First-principles data

Tl2ScSe2 (space group R-3m), wavelength: 633, thickness: 10 by DFT-PBE → lowest of the three principal plasma energies 0.44 eV, reflectance (633 nm) 43 %, plasmonic figure of merit −ε′/ε″ at 633 nm 0.00, CIELAB lightness 72, CIELAB red–green component 1, b* -2
PdPb2 (space group Fm-3m), wavelength: 633, thickness: 10 by DFT-PBE → lowest of the three principal plasma energies 6.99 eV, reflectance (633 nm) 86 %, plasmonic figure of merit −ε′/ε″ at 633 nm 2.75, CIELAB lightness 90, CIELAB red–green component -1, b* 23
BaCuBiAs (space group I4/mmm), wavelength: 555, thickness: 10 by DFT-r2SCAN → lowest of the three principal plasma energies 0.77 eV, principal plasma energy ratio ħω_p,mid/ħω_p,max 1, transparency bandwidth above the lowest plasmon energy 0.00 eV, reflectance (555 nm) 36 %, plasmonic figure of merit −ε′/ε″ at 555 nm 0.00, CIELAB lightness 67
Lu4NH4 (space group P-3m1), wavelength: 633, thickness: 10 by DFT-PBE → lowest of the three principal plasma energies 0.86 eV, reflectance (633 nm) 31 %, plasmonic figure of merit −ε′/ε″ at 633 nm 0.00, CIELAB lightness 59, CIELAB red–green component 9, b* -5
RbMo3S3 (space group P63/m) by DFT-r2SCAN → lowest of the three principal plasma energies 0.02 eV, total solar absorptance of a smooth, flat surface 66 %, plasmonic figure of merit −ε′/ε″ at 633 nm 0.00, reflectance (633 nm) 33 %, daylight transmittance at a film thickness of 10 nm 49 %, absolute reflectance anisotropy between polarizations at 633 nm 8 points
MgPdAs (space group F-43m), wavelength: 633, thickness: 10 by DFT-PBEsol → lowest of the three principal plasma energies 5.86 eV, reflectance (633 nm) 42 %, plasmonic figure of merit −ε′/ε″ at 633 nm 0.40, CIELAB lightness 58, CIELAB red–green component 20, b* -8
CaLuC4 (space group C2/m) by DFT-r2SCAN → lowest of the three principal plasma energies 2.62 eV, total solar absorptance of a smooth, flat surface 46 %, plasmonic figure of merit −ε′/ε″ at 633 nm 1.43, reflectance (633 nm) 70 %, daylight transmittance at a film thickness of 10 nm 82 %
half-Heusler MgPdSb, wavelength: 633, thickness: 10 by DFT-PBE → lowest of the three principal plasma energies 5.99 eV, transparency bandwidth above the lowest plasmon energy 0.00 eV, reflectance (633 nm) 9 %, plasmonic figure of merit −ε′/ε″ at 633 nm 0.00, CIELAB lightness 55, CIELAB red–green component -5
MgPt2ZnSn2 (space group P-4m2), wavelength: 633, thickness: 10 by DFT-PBEsol → lowest of the three principal plasma energies 6.58 eV, reflectance (633 nm) 81 %, plasmonic figure of merit −ε′/ε″ at 633 nm 2.43, CIELAB lightness 82, CIELAB red–green component 12, b* 29
BeSbBr4 (space group P-42c) by r2SCAN+rVV10 → lowest of the three principal plasma energies 0.22 eV, total solar absorptance of a smooth, flat surface 66 %, plasmonic figure of merit −ε′/ε″ at 633 nm 0.00, reflectance (633 nm) 38 %
In4Sn (space group R-3m) by r2SCAN+rVV10 → lowest of the three principal plasma energies 8.59 eV, mean interband contribution to Im ε between 800 and 2500 nm 73.1
YCBr (space group C2/m), wavelength: 633, thickness: 10 by DFT-PBE → lowest of the three principal plasma energies 0.18 eV, transparency bandwidth above the lowest plasmon energy 0.00 eV, reflectance (633 nm) 34 %, plasmonic figure of merit −ε′/ε″ at 633 nm 0.00, CIELAB lightness 56, CIELAB red–green component 16
CsCl-type YRh, wavelength: 1550, thickness: 10 by DFT-r2SCAN → lowest of the three principal plasma energies 4.71 eV, principal plasma energy ratio ħω_p,mid/ħω_p,max 1, reflectance (1550 nm) 81 %, plasmonic figure of merit −ε′/ε″ at 1550 nm 0.92, CIELAB lightness 72, CIELAB red–green component 7
Li3Lu2Te4 (space group R-3m) by r2SCAN+rVV10 → lowest of the three principal plasma energies 0.65 eV, total solar absorptance of a smooth, flat surface 72 %, plasmonic figure of merit −ε′/ε″ at 633 nm 0.00, reflectance (633 nm) 18 %, daylight transmittance at a film thickness of 10 nm 82 %, absolute reflectance anisotropy between polarizations at 633 nm 10 points
LiBa2Bi3 (space group I4mm), wavelength: 1064, thickness: 10 by DFT-PBE → lowest of the three principal plasma energies 0.42 eV, reflectance (1064 nm) 72 %, plasmonic figure of merit −ε′/ε″ at 1064 nm 2.60, CIELAB lightness 66, CIELAB red–green component 2, b* -13
MoSi (space group Pm-3m), wavelength: 633, thickness: 10 by DFT-PBEsol → lowest of the three principal plasma energies 7.97 eV, principal plasma energy ratio ħω_p,mid/ħω_p,max 1, transparency bandwidth above the lowest plasmon energy 0.00 eV, reflectance (633 nm) 84 %, plasmonic figure of merit −ε′/ε″ at 633 nm 2.07, CIELAB lightness 91
CsCl-type YPd, wavelength: 633, thickness: 10 by DFT-PBE → lowest of the three principal plasma energies 6.23 eV, lowest plasmon energy ħω_pl 10.44 eV, transparency bandwidth above the lowest plasmon energy 0.74 eV, reflectance (633 nm) 55 %, plasmonic figure of merit −ε′/ε″ at 633 nm 0.58, CIELAB lightness 72
CsCu2S2 (space group I4/mmm), wavelength: 1400, thickness: 10 by DFT-r2SCAN → lowest of the three principal plasma energies 1.09 eV, transparency bandwidth above the lowest plasmon energy 0.59 eV, reflectance (1400 nm) 62 %, plasmonic figure of merit −ε′/ε″ at 1400 nm 4.14, CIELAB lightness 58, CIELAB red–green component -15
TcIr2 (space group Cmcm), wavelength: 633, thickness: 10 by DFT-r2SCAN → lowest of the three principal plasma energies 4.33 eV, principal plasma energy ratio ħω_p,mid/ħω_p,max 0.88, reflectance (633 nm) 62 %, plasmonic figure of merit −ε′/ε″ at 633 nm 0.00, CIELAB lightness 84, CIELAB red–green component -1
BaTaS3 (space group P63/mmc) by r2SCAN+rVV10 → lowest of the three principal plasma energies 1.50 eV, total solar absorptance of a smooth, flat surface 70 %, plasmonic figure of merit −ε′/ε″ at 633 nm 0.00, reflectance (633 nm) 24 %
BaTe3 (space group Cmcm) by DFT-r2SCAN → lowest of the three principal plasma energies 0.65 eV, total solar absorptance of a smooth, flat surface 33 %, plasmonic figure of merit −ε′/ε″ at 633 nm 2.11, reflectance (633 nm) 70 %, daylight transmittance at a film thickness of 10 nm 75 %
LiTlI (space group P4/nmm), wavelength: 633, thickness: 10 by DFT-r2SCAN → lowest of the three principal plasma energies 0.03 eV, transparency bandwidth above the lowest plasmon energy 0.00 eV, reflectance (633 nm) 54 %, plasmonic figure of merit −ε′/ε″ at 633 nm 0.00, CIELAB lightness 72, CIELAB red–green component 18
LiMgPd2Sb2 (space group I-42d) by DFT-r2SCAN → lowest of the three principal plasma energies 6.25 eV, total solar absorptance of a smooth, flat surface 25 %, plasmonic figure of merit −ε′/ε″ at 633 nm 4.38, reflectance (633 nm) 87 %, daylight transmittance at a film thickness of 10 nm 78 %
Ra3Au (space group Immm), wavelength: 633, thickness: 10 by DFT-r2SCAN → lowest of the three principal plasma energies 1.69 eV, principal plasma energy ratio ħω_p,mid/ħω_p,max 0.83, transparency bandwidth above the lowest plasmon energy 0.00 eV, reflectance (633 nm) 58 %, plasmonic figure of merit −ε′/ε″ at 633 nm 0.55, CIELAB lightness 82